Computed values

Q: What does SevenNet-0 (machine-learned potential) give for W3Ta2C5 (P-6m2) (remark: without LO-TO splitting)?
A: The highest-frequency Γ mode without LO–TO splitting is 641 cm-1.

Task: estimate the AM05 result for Be4Te3Se (Amm2) (under biaxial strain of +3% in the (010) plane, other dimensions fixed) (remark: without LO-TO splitting).
Answer: highest-frequency Γ mode without LO–TO splitting 493 cm-1

Task: estimate the PET-OMAD-S (machine-learned potential) result for Mg2STe (P3m1) (+0.75% (0001) biaxial strain) (remark: without LO-TO splitting).
Answer: highest-frequency Γ mode without LO–TO splitting 335 cm-1

Task: estimate the DFT-HSE06 result for Cs2MoF5 (P4/mmm) (+0.75% (001) biaxial strain) (remark: not the ground state; without LO-TO splitting).
Answer: highest-frequency Γ mode without LO–TO splitting 505 cm-1